formula, symmetry, case, method, remark, result
zirconium(IV) silicate, I41/amd, "vacancy–Y complex (V_O–Y_Zr), charge 0, spin 1/2, about Cs symmetry, nucleus: O with 1 Si at 1.61 Å and 2 Zr at 2.15 to 2.30 Å, 1.61 Å from the atom with the most spin, mean of 2 alike", DD-PBE0 on HSE06 geometries, this charge is never the stable one, isotropic ¹⁷O hyperfine coupling a -31.3 MHz; axial ¹⁷O hyperfine coupling b (A∥ = a + 2b) -9.61 MHz; quadrupole coupling eQVzz/h of ¹⁷O -3.04 MHz; net spin on the atom (in its Voronoi cell) 0.056 electrons
Ge(111) with 100% of its topmost atoms present as Ge–H (one H each), -, "band of the symmetric Hf-N stretch of N bonded to two C and Hf (mixed with the rock of CH3 bonded to N; symmetric N-C stretch of CH3 bonded to N; one mode per cell) at the reacting site after the step Ge-H* + Hf(NMe2)4 → Ge-Hf(NMe2)3* + HNMe2, supercell cross-section 1.2 nm²", rev-vdW-DF2, not checked against measurements; the product may have lower forms, "infrared intensity (per cell, field normal to the surface) 1.3 km/mol"
"ZrO2 (polar orthorhombic, No. 29) doped with Ba and W on 3.12% and 3.12% of the cation sites respectively", -, "mechanically free, single SQS configuration Zr30BaWO64, uniform polarization flip, spacer layers turn polar and polar layers turn into spacers", DFT (PBEsol), the same calculation in r2SCAN+rVV10 missed its lab check; real films switch at far lower fields, intrinsic coercive field from the path's steepest slope (forward) 7.5 MV/cm; intrinsic coercive field from the path's steepest slope (backward) 7.6 MV/cm
bare β-Si3N4(10-10) after 2 N → 3 O substitution at 0.8 nm⁻², -, "recoil ejection of Si from the surface, Si launched straight out along the surface normal, 3×Si-N + 1×Si-O bonds, 2.20 Å under the highest atom, A = 1.32 nm², T = 0 K", r2SCAN+rVV10 on r2SCAN geometries, not checked against measurements, frozen-atom removal energy (to take neutral Si far away with every atom frozen) 17.03 eV